Computed values

At the HSE06 (relaxed in HSE06) + transition-state theory with r2SCAN prefactors level, interstitial H in amorphous In2O3 (in cells of 150 atoms) (sample mean) (remark: a learned potential made the glass; the activation energy is too high, to judge by measurements on In-Ga-Zn oxides) shows an activation energy of the defect's diffusivity (charge +1, 100 to 400 °C) of 1.26 eV.
According to HSE06 (relaxed in HSE06) + transition-state theory with r2SCAN prefactors, H_i defect in amorphous In-Ga oxide, cation ratio In:Ga = 1:2 (S2 (180-atom structural model)) (remark: a learned potential made the glass; the activation energy is too high, to judge by measurements) has an activation energy of the defect's diffusivity (charge +1, 100 to 400 °C) of 1.10 eV and a log10 of the diffusivity's Arrhenius prefactor in cm²/s (charge +1, 100 to 400 °C) of -2.0.